Calculated properties

1. Mg₂Zn₂SeTe₃ [Cm, No. 8]: r²SCAN static permittivity 8.9
2. SiS2 [Fdd2]: PBEsol static permittivity 6.3
3. YTeF [P6₃mc, No. 186]: PBEsol static permittivity 15.4
4. Cs₄Li₄Te₃Se [I4mm, No. 107]: r²SCAN static permittivity 8.7
5. SrCaPd₂O₆ [Amm2, No. 38]: PBEsol (remark: doubtful) static permittivity 16.0
6. BaSrCa₃O₅ [Cm, No. 8]: r²SCAN static permittivity 25.2
7. K₂Li₂ThO₄ [C2/m, No. 12], -0.75% (001) biaxial strain: PBEsol static permittivity 10.0
8. Ca₃Ga₂As₄ [C2/c, No. 15], in the Ca₃Ga₂P₄ lattice: r²SCAN (remark: doubtful) static permittivity 17.3
9. CsRbCaFI₃ [Imm2, No. 44]: r²SCAN static permittivity 6.8
10. K₃Na₃SbAs₂H₃ [R3, No. 146]: PBEsol (remark: doubtful) static permittivity 13.8
11. CaAuF5 [P-1]: r²SCAN static permittivity 6.4
12. CsK₂InCl₆ [R3, No. 146], +2% (0001) biaxial strain: PBEsol static permittivity 6.4